When the recoil ejection of HfS4 from the surface of reconstructed bare monoclinic HfO<sub>2</sub>(001) with O then replaced by S at 8.5 per nm² (outward normal recoil on the HfS<sub>4</sub> moiety as a whole, bridging ligands shared with neighbours included, surface coordination 2 Hf-O/7 S-Hf, Hf 1.38 Å down from the highest atom, 1.06 nm² surface cell, 0 K) is calculated with r²SCAN, the mean Hf–O anchoring bond length, pre-kick is 2.17 Å, the mean S–Hf anchoring bond length, pre-kick is 2.58 Å, the pre-kick mean Hf-S bond length in the group is 2.50 Å, the Σq_Bader of the group before the kick is -2.04 e, the q(Hf) of the kicked atom (Bader partitioning, before recoil) is 2.27 e and the pre-recoil average Bader net charge of the hafnium atoms bonded to it is 2.44 e.